{"compound": "product complex of the gas-phase ligand exchange Sb(N(CH3)2)3 + BH3 → SbH(N(CH3)2)2 + BH2N(CH3)2", "system": "singlet spin state", "method": "ωB97M-V//ωB97X-D3(BJ)", "remark": "not checked against measurements", "relative enthalpy ΔH at 298 K (isolated reactants taken as zero) [kJ/mol]": -221.1}
{"compound": "reactant complex of the gas-phase ligand exchange Ni(CH2CHCH2)Cp + Al(N(CH3)2)3 → Ni(N(CH3)2)Cp + Al(CH2CHCH2)(N(CH3)2)2", "system": "singlet spin state", "method": "ωB97M-V//ωB97X-D3(BJ)", "remark": "not checked against measurements", "relative enthalpy ΔH at 298 K (isolated reactants taken as zero) [kJ/mol]": -32.8}
{"compound": "prereaction complex for gas-phase formation of PtHCl2F(CO) from PtCl2(CO) and HF by oxidative addition (OA)", "system": "singlet spin state", "method": "PBE0-D3(BJ)//ωB97X-D3(BJ)", "remark": "not checked against measurements", "relative enthalpy ΔH at 298 K (isolated reactants taken as zero) [kJ/mol]": -70.1}
{"compound": "the reactant complex of the gas-phase abstraction Ru(cymene)(chd) + OH → Ru(cyclo[C(CH(CH2)(CH3))CHCHC(CH3)CHCH])(chd) + H2O", "system": "doublet; chd: 1,3-cyclohexadiene, cymene: p-cymene", "method": "PBE0-D3(BJ)//ωB97X-D3(BJ)", "remark": "not checked against measurements", "relative enthalpy ΔH at 298 K (isolated reactants taken as zero) [kJ/mol]": -122.0}
{"compound": "encounter complex in the gas-phase protolytic reaction of Mo(CH3O)2Cl2 with CH3OH yielding Mo(CH3O)3Cl and HCl", "system": "spin triplet", "method": "PW6B95-D3(BJ)//ωB97X-D3(BJ)", "remark": "not checked against measurements", "relative enthalpy ΔH at 298 K (isolated reactants taken as zero) [kJ/mol]": -84.3}
{"compound": "the reactant complex of the gas-phase protolysis WBr5 + CH3SH → W(CH3S)Br4 + HBr", "system": "doublet", "method": "ωB97M-V//ωB97X-D3(BJ)", "remark": "not checked against measurements; strong spin-orbit coupling is left out", "relative enthalpy ΔH at 298 K (isolated reactants taken as zero) [kJ/mol]": -71.8}
{"compound": "the product complex of the gas-phase protolysis Rh(EtCp)(cod) + CH3OH → Rh(CH3O)(cod) + EtCpH", "system": "singlet; EtCpH: 1-ethylcyclopentadiene, cod: 1,5-cyclooctadiene", "method": "PBE0-D3(BJ)//ωB97X-D3(BJ)", "remark": "not checked against measurements", "relative enthalpy ΔH at 298 K (isolated reactants taken as zero) [kJ/mol]": 89.0}
{"compound": "pre-reactive complex of the abstraction NbI5 + SiCl3 → NbI4 + SiCl3I in the gas phase", "system": "S = 1/2", "method": "r2SCAN-D4//ωB97X-D3(BJ)", "remark": "not checked against measurements", "relative enthalpy ΔH at 298 K (isolated reactants taken as zero) [kJ/mol]": -13.9}
{"compound": "exit-channel complex of the gas-phase ReCl5 + SiCl3 → ReCl4 + SiCl4 abstraction", "system": "quartet electronic state", "method": "PBE0-D3(BJ)//ωB97X-D3(BJ) (ωB97X-V for some structures)", "remark": "not checked against measurements; strong spin-orbit coupling is left out", "relative enthalpy ΔH at 298 K (isolated reactants taken as zero) [kJ/mol]": -213.2}
{"compound": "reactant complex of the gas-phase protolysis Ti(N(CH3)2)2Cl2 + HCOOH → Ti(N(CH3)2)2(HCOO)Cl + HCl", "system": "singlet spin state", "method": "PW6B95-D3(BJ)//ωB97X-D3(BJ)", "remark": "not checked against measurements", "relative enthalpy ΔH at 298 K (isolated reactants taken as zero) [kJ/mol]": -39.1}
{"compound": "product complex of the gas-phase ligand exchange Ti(N(CH3)2)3Cp + AlCl3 → Ti(N(CH3)2)3Cl + AlCpCl2", "system": "singlet spin state", "method": "PBE0-D3(BJ)//ωB97X-D3(BJ)", "remark": "not checked against measurements", "relative enthalpy ΔH at 298 K (isolated reactants taken as zero) [kJ/mol]": -63.2}
{"compound": "the reactant complex of the gas-phase protolysis Hf(CH3O)4 + N2H4 → Hf(NH2NH)(CH3O)3 + CH3OH", "system": "singlet", "method": "r2SCAN-D4//ωB97X-D3(BJ)", "remark": "not checked against measurements", "relative enthalpy ΔH at 298 K (isolated reactants taken as zero) [kJ/mol]": -72.2}
{"compound": "reactant complex of the gas-phase ligand exchange PtH2(MeCp)(CH3) + AlH3 → PtH3(MeCp) + AlH2(CH3)", "system": "singlet spin state", "method": "ωB97M-V//ωB97X-D3(BJ)", "remark": "not checked against measurements", "relative enthalpy ΔH at 298 K (isolated reactants taken as zero) [kJ/mol]": -57.0}
{"compound": "the product complex of the gas-phase protolysis Sb(N(CH3)2)3 + HCl → Sb(N(CH3)2)2Cl + HN(CH3)2", "system": "singlet", "method": "PW6B95-D3(BJ)//ωB97X-D3(BJ)", "remark": "not checked against measurements", "relative enthalpy ΔH at 298 K (isolated reactants taken as zero) [kJ/mol]": -117.6}
{"compound": "encounter complex in the gas-phase protolytic reaction of ReF6 with N2H4 yielding Re(NH2NH)F5 and HF", "system": "S = 1/2", "method": "ωB97M-V//ωB97X-D3(BJ)", "remark": "not checked against measurements; spin-contaminated; strong spin-orbit coupling is left out", "relative enthalpy ΔH at 298 K (isolated reactants taken as zero) [kJ/mol]": -73.0}
{"compound": "product complex (PC) for Ta(CH3O)5 + HCl → Ta(CH3O)4Cl + CH3OH (protolysis, gas phase)", "system": "singlet spin state", "method": "r2SCAN-D4//ωB97X-D3(BJ)", "remark": "not checked against measurements", "relative enthalpy ΔH at 298 K (isolated reactants taken as zero) [kJ/mol]": -99.0}
{"compound": "reactant complex of the gas-phase addition Mo((CH3)3CN)2Cl2 + N2H4 → Mo((CH3)3CNH)((CH3)3CN)(NH2NH)Cl2", "system": "singlet spin state", "method": "PBE0-D3(BJ)//ωB97X-D3(BJ)", "remark": "not checked against measurements", "relative enthalpy ΔH at 298 K (isolated reactants taken as zero) [kJ/mol]": -75.2}
{"compound": "an intermediate of the gas-phase ligand exchange Pt(acac)2 + AlI3 → Pt(acac)I + Al(acac)I2", "system": "singlet, with both the old and the new bonds, off the path; acac: acetylacetonate", "method": "PW6B95-D3(BJ)//ωB97X-D3(BJ)", "remark": "not checked against measurements", "relative enthalpy ΔH at 298 K (isolated reactants taken as zero) [kJ/mol]": -164.7}
{"compound": "product complex of the vapor-phase ligand redistribution InCl3 + SiF4 → InCl2F + SiClF3", "system": "singlet spin state", "method": "r2SCAN-D4//ωB97X-D3(BJ)", "remark": "not checked against measurements", "relative enthalpy ΔH at 298 K (isolated reactants taken as zero) [kJ/mol]": 73.2}
{"compound": "pre-reaction complex of the gas-phase insertion AlH(CH3)2 + GeH2 → Al(GeH3)(CH3)2", "system": "singlet spin state", "method": "r2SCAN-D4//ωB97X-D3(BJ)", "remark": "not checked against measurements", "relative enthalpy ΔH at 298 K (isolated reactants taken as zero) [kJ/mol]": -139.4}
{"compound": "product complex of the gas-phase abstraction Cu(iPr-amd) + NH2 → Cu(CH3CH(CH3)NC(CH3)NC(CH3)CH3) + NH3", "system": "doublet; iPr-amd: N,N'-diisopropylacetamidinate", "method": "ωB97M-V//ωB97X-D3(BJ)", "remark": "not checked against measurements", "relative enthalpy ΔH at 298 K (isolated reactants taken as zero) [kJ/mol]": -213.0}
{"compound": "reactant complex of the gas-phase protolysis Ni(tmeda)Cl2 + (CH3)2NNH2 → Ni(CH3N(CH3)NH)(tmeda)Cl + HCl", "system": "triplet; tmeda: tetramethylethylenediamine", "method": "ωB97M-V//ωB97X-D3(BJ)", "remark": "not checked against measurements", "relative enthalpy ΔH at 298 K (isolated reactants taken as zero) [kJ/mol]": -77.7}
{"compound": "product complex of the vapor-phase ligand redistribution Rh(C2H5)2Cl + Zn(C2H5)2 → Rh(C2H5)3 + Zn(C2H5)Cl", "system": "singlet spin state", "method": "ωB97M-V//ωB97X-D3(BJ)", "remark": "not checked against measurements", "relative enthalpy ΔH at 298 K (isolated reactants taken as zero) [kJ/mol]": -147.7}
{"compound": "the product complex of the gas-phase ligand exchange TaCl5 + Ga(CH3)3 → Ta(CH3)Cl4 + Ga(CH3)2Cl", "system": "singlet", "method": "PBE0-D3(BJ)//ωB97X-D3(BJ)", "remark": "not checked against measurements", "relative enthalpy ΔH at 298 K (isolated reactants taken as zero) [kJ/mol]": -82.1}